Simulation summary

Task: estimate the HSE06 result for monoclinic BaRh2Si9 [C2/c, monoclinic].
Answer: atomic volume 17.1 Å³/atom

Q: What does r²SCAN give for the (0001) face of rhombohedral Zr3TaCo8 [R3m, rhombohedral]?
A: The surface formation energy is 2.41 J m⁻².

Task: estimate the r²SCAN result for monoclinic CaAl2O4 [P21/m, monoclinic].
Answer: εs 9.8

Q: What does G₀W₀@r2SCAN (with r2SCAN's spin-orbit coupling added) give for tetragonal LaAgF4 [P4/mmm, tetragonal]?
A: The minimum vertical band gap from one-shot GW with spin-orbit coupling is 6.16 eV and the computed energy of the minimum direct gap above Eg in G₀W₀ with SO coupling is 0.00 eV.